[PET-MAD-S 1.6 (machine-learned potential)] TiNbCN (space group P4/mmm): average volume per atom = 11 Å³/atom
[DFT (PBEsol)] Cr2O2Se (space group I41md), P = 4.5 GPa: average volume per atom = 13 Å³/atom
[GFN1-xTB (tight binding)] PbSi5C6 (space group P3m1), under biaxial strain of -2.4% in the (0001) plane: average volume per atom = 12 Å³/atom
[DFT (PBE)] Cd6S3Se2Te (space group P3m1): average volume per atom = 29 Å³/atom